Simulation summary

Within r²SCAN+rVV10, NiPS3 (space group C2/m) (-0.5% biaxial strain in the (001) plane) (remark: doubtful) is found to have an effective mass of electrons of 1.75 m_e.